DFT results

ZnPbS₂O₈ (P3̄, No. 147) by MACE-MPA-0 (machine-learned potential) -> single-crystal elastic constant C44 12.86 GPa, ν_H 0.319, v_L (polycrystal) 3.655 km/s, isotropic aggregate V_S 1.884 km/s, Debye temperature Θ_D from the average sound velocity 264.8 K
BeCd5Te6 (P3m1) by PET-OMat-S (machine-learned potential) -> single-crystal elastic constant C44 12.49 GPa, ν_H 0.338, v_L (polycrystal) 3.163 km/s, isotropic aggregate V_S 1.564 km/s, Debye temperature Θ_D from the average sound velocity 161.2 K
Au2SnSb (P4/mmm) by SevenNet-l3i5 (machine-learned potential) -> single-crystal elastic constant C44 6.84 GPa, ν_H 0.423
TlPd₈ (I4/mmm, No. 139) by MACE-MPA-0 (machine-learned potential) -> single-crystal elastic constant C44 62.55 GPa, ν_H 0.365, v_L (polycrystal) 3.973 km/s, isotropic aggregate V_S 1.833 km/s, Debye temperature Θ_D from the average sound velocity 242.8 K
CdMgSrSi₂ (P4₂/mmc, No. 131) by PET-OMat-S (machine-learned potential) -> single-crystal elastic constant C44 32.01 GPa, ν_H 0.257, v_L (polycrystal) 4.732 km/s, isotropic aggregate V_S 2.708 km/s, Debye temperature Θ_D from the average sound velocity 316.3 K
W₄Mn₅ (P3̄m1, No. 164) by PET-OMat-S (machine-learned potential) -> single-crystal elastic constant C44 69.93 GPa, ν_H 0.327, v_L (polycrystal) 4.798 km/s, isotropic aggregate V_S 2.433 km/s, Debye temperature Θ_D from the average sound velocity 341.7 K
Au₂CuSn₃ (R3̄c, No. 167) by SevenNet-l3i5 (machine-learned potential) -> single-crystal elastic constant C44 18.93 GPa, ν_H 0.398, v_L (polycrystal) 3.105 km/s, isotropic aggregate V_S 1.280 km/s, Debye temperature Θ_D from the average sound velocity 153.0 K
ZnPd₅Sb (P4/mmm, No. 123) by PET-OMAD-S (machine-learned potential) -> single-crystal elastic constant C44 79.93 GPa, ν_H 0.346, v_L (polycrystal) 4.654 km/s, isotropic aggregate V_S 2.256 km/s, Debye temperature Θ_D from the average sound velocity 298.9 K
ZnAu₂Sc (Fm3̄m, No. 225) by r²SCAN -> single-crystal elastic constant C44 34.65 GPa, ν_H 0.412, v_L (polycrystal) 3.567 km/s, isotropic aggregate V_S 1.383 km/s, Debye temperature Θ_D from the average sound velocity 179.8 K
ordered Zr₀.₇₅Ti₀.₂₅Sb (P3m1, No. 156) by SevenNet-l3i5 (machine-learned potential) -> single-crystal elastic constant C44 72.82 GPa, ν_H 0.386, v_L (polycrystal) 4.095 km/s, isotropic aggregate V_S 1.762 km/s, Debye temperature Θ_D from the average sound velocity 205.0 K
FeMnAl2 (P4/mmm) by SevenNet-0 (machine-learned potential) -> single-crystal elastic constant C44 118.6 GPa, ν_H 0.302, v_L (polycrystal) 6.518 km/s, isotropic aggregate V_S 3.470 km/s, Debye temperature Θ_D from the average sound velocity 502.1 K
SnAlCu₆ (P6̄m2, No. 187), fixed Cu₆InSn cell by SevenNet-l3i5 (machine-learned potential) -> single-crystal elastic constant C44 26.33 GPa, ν_H 0.377, v_L (polycrystal) 3.872 km/s, isotropic aggregate V_S 1.722 km/s, Debye temperature Θ_D from the average sound velocity 237.9 K
IrPb (P63/mmc) by PET-MAD-S 1.6 (machine-learned potential) -> single-crystal elastic constant C44 74.90 GPa, ν_H 0.346, v_L (polycrystal) 3.451 km/s, isotropic aggregate V_S 1.674 km/s, Debye temperature Θ_D from the average sound velocity 202.5 K
Zn₄Ni₈Ti₂ScZr (I4/mmm, No. 139) by PET-OMat-S (machine-learned potential) -> single-crystal elastic constant C44 71.91 GPa, ν_H 0.379
PbSn₂Ti₃Zr₃ (P6̄2m, No. 189) by PET-OMat-S (machine-learned potential) -> single-crystal elastic constant C44 65.29 GPa, ν_H 0.311, v_L (polycrystal) 4.745 km/s, isotropic aggregate V_S 2.483 km/s, Debye temperature Θ_D from the average sound velocity 298.0 K
Zr2Ti5C3N4 (R3m) by PET-OMat-S (machine-learned potential) -> single-crystal elastic constant C44 165.4 GPa, ν_H 0.240, v_L (polycrystal) 8.940 km/s, isotropic aggregate V_S 5.228 km/s, Debye temperature Θ_D from the average sound velocity 784.5 K
ordered Zr₁.₅Ti₀.₅CIn (P3m1, No. 156) by PET-MAD-S 1.6 (machine-learned potential) -> single-crystal elastic constant C44 67.77 GPa, ν_H 0.202, v_L (polycrystal) 5.491 km/s, isotropic aggregate V_S 3.356 km/s, Debye temperature Θ_D from the average sound velocity 424.1 K
ordered Ba₀.₅Ca₀.₅O (P4/mmm, No. 123) by rigid-ion Morse (force field) -> single-crystal elastic constant C44 25.35 GPa, ν_H 0.272, v_L (polycrystal) 4.962 km/s, isotropic aggregate V_S 2.777 km/s, Debye temperature Θ_D from the average sound velocity 354.7 K
AlIrTiMg (F4̄3m, No. 216) by r²SCAN -> single-crystal elastic constant C44 125.6 GPa, ν_H 0.286, v_L (polycrystal) 5.780 km/s, isotropic aggregate V_S 3.163 km/s, Debye temperature Θ_D from the average sound velocity 425.8 K
chalcopyrite cadmium germanium arsenide by r²SCAN -> single-crystal elastic constant C44 42.34 GPa, ν_H 0.284, v_L (polycrystal) 4.322 km/s, isotropic aggregate V_S 2.374 km/s, Debye temperature Θ_D from the average sound velocity 268.6 K [observed: C44 = 42.1 GPa (chalcopyrite, single crystal, 290 K, ultrasonic wave velocity), Poisson's ratio = 0.32, longitudinal speed of sound = 3.78 km/s, Debye temperature = 257 K (chalcopyrite, 4.2 K, from elastic constants)]
W3TiC2Ge2 (P3m1) by PET-MAD-S 1.6 (machine-learned potential) -> single-crystal elastic constant C44 121.8 GPa, ν_H 0.296, v_L (polycrystal) 4.999 km/s, isotropic aggregate V_S 2.690 km/s, Debye temperature Θ_D from the average sound velocity 379.0 K
ordered Hg₀.₂₅Cd₀.₇₅Se₀.₅Te₀.₅ (P3m1, No. 156) by PET-MAD-S 1.6+D3(BJ) (machine-learned potential) -> single-crystal elastic constant C44 11.38 GPa, ν_H 0.360, v_L (polycrystal) 3.158 km/s, isotropic aggregate V_S 1.478 km/s, Debye temperature Θ_D from the average sound velocity 156.9 K
Pb₄Fe (P4/mcc, No. 124), fixed FeSn₄ cell by PET-OMat-S (machine-learned potential) (remark: doubtful: it relaxed to a cell whose proportions differ from the given one's by over 8%) -> single-crystal elastic constant C44 26.40 GPa, ν_H 0.348, v_L (polycrystal) 3.014 km/s, isotropic aggregate V_S 1.454 km/s, Debye temperature Θ_D from the average sound velocity 169.4 K
Hg3S2Se (P63mc) by PET-OMat-S (machine-learned potential) -> single-crystal elastic constant C44 13.64 GPa, ν_H 0.348, v_L (polycrystal) 2.998 km/s, isotropic aggregate V_S 1.448 km/s, Debye temperature Θ_D from the average sound velocity 159.1 K